DFT results

1. Cu4HfSe4 (I-42m): r2SCAN density-of-states mass of conduction electrons 0.34 m_0, CB effective density of states at 300 K 5e+18 cm^-3, energy difference between the first and second conduction bands 0.53 eV, effective hole mass 1.3 m_0, hole DOS effective mass 2.7 m_0, N_v at 300 K 1.1e+20 cm^-3
2. trigonal KCoScF₆ (P312): r2SCAN+U density-of-states mass of conduction electrons 31 m_0, CB effective density of states at 300 K 4.3e+21 cm^-3, energy offset of the next same-spin conduction band 0.99 eV, separation between the spin-up and spin-down conduction band minima 0.91 eV, hole DOS effective mass 39 m_0, N_v at 300 K 6e+21 cm^-3